Computed values

When a (10-10)-oriented film of YNi2Ge (thickness t ≈ 10 Å (ordered-cell indices), Au substitution at the outermost Ni sites) is calculated with DFT-PBEsol, the D(E) averaged from about 0.2 eV below to about 0.2 eV above EF is 0.654 states/eV per atom. When an orthorhombic AuAl(100) slab (Pnma) (t_film = 9.3 Å) is calculated with DFT-r2SCAN (remark: doubtful), the D(E) averaged from about 0.2 eV below to about 0.2 eV above EF is 0.399 states/eV per atom. We ran HSE12 on the (11-20) surface of NbRuGe (P-6m2) (8.5 Å film) and found that its D(E) averaged from about 0.2 eV below to about 0.2 eV above EF is 0.548 states/eV per atom. We ran BLYP on a tetragonal YPdBi2(100) slab (P4/nmm) (t_film = 9.2 Å) (remark: doubtful) and found that its D(E) averaged from about 0.2 eV below to about 0.2 eV above EF is 0.524 states/eV per atom. We ran DFT-HSE06 on an orthorhombic Y2Ni3(110) slab (Cmce) (t_film = 6.6 Å) and found that its D(E) averaged from about 0.2 eV below to about 0.2 eV above EF is 0.477 states/eV per atom. When the (11-20) surface of BaSr2Cu (R-3m) (6.5 Å film) is calculated with MS1, the D(E) averaged from about 0.2 eV below to about 0.2 eV above EF is 1.476 states/eV per atom. We ran DFT-PBEsol on an orthorhombic Ag3Sn(100) slab (Imm2) (t_film = 4.7 Å) and found that its D(E) averaged from about 0.2 eV below to about 0.2 eV above EF is 0.238 states/eV per atom. When a rhombohedral Mn3N2(0001) slab (R-3c) (t_film = 9.1 Å) is calculated with DFT (LDA), the D(E) averaged from about 0.2 eV below to about 0.2 eV above EF is 0.785 states/eV per atom, the spin polarisation in the vicinity of the Fermi level is 8.72 % and the largest local magnetic moment (spin contribution) is 2.394 Bohr magnetons. We ran MVS on tetragonal Y4IrAg3 (P4/mmm) and found that its D(E) averaged from about 0.2 eV below to about 0.2 eV above EF is 0.813 states/eV per atom. When Nb2CSi (P63/mmc) is calculated with rev-vdW-DF2, the D(E) averaged from about 0.2 eV below to about 0.2 eV above EF is 0.351 states/eV per atom. We ran DFT-r2SCAN on a hexagonal CaLaPt4In2(11-20) slab (P-6m2) (t_film = 9.2 Å) (remark: doubtful) and found that its D(E) averaged from about 0.2 eV below to about 0.2 eV above EF is 0.405 states/eV per atom. When a tetragonal RhNi(100) slab (I41/amd) (t_film = 5.4 Å) is calculated with DFT (LDA), the D(E) averaged from about 0.2 eV below to about 0.2 eV above EF is 2.014 states/eV per atom, the spin polarisation in the vicinity of the Fermi level is 3.22 % and the largest local magnetic moment (spin contribution) is 0.399 Bohr magnetons. We ran GAM on the (101) surface of Hf3Mn2Ir (P4/mmm) (12.0 Å film) and found that its D(E) averaged from about 0.2 eV below to about 0.2 eV above EF is 0.619 states/eV per atom, its spin polarisation in the vicinity of the Fermi level is -27.17 % and its largest local magnetic moment (spin contribution) is 4.087 Bohr magnetons. We ran DFT (LDA) on an isolated sheet of monoclinic Zr2SeTe3 (Pm) (1-layer-thick film) and found that its D(E) averaged from about 0.2 eV below to about 0.2 eV above EF is 0.237 states/eV per atom. When a (110)-oriented film of Mg3RhCu2 (thickness ≈ 9 Å, Zn substituted for the outermost Mg) is calculated with DFT-PBEsol (remark: doubtful), the D(E) averaged from about 0.2 eV below to about 0.2 eV above EF is 0.527 states/eV per atom. We ran DFT-r2SCAN on an orthorhombic Ag5Al(010) slab (Cmmm) (t_film = 6.0 Å) and found that its D(E) averaged from about 0.2 eV below to about 0.2 eV above EF is 0.366 states/eV per atom.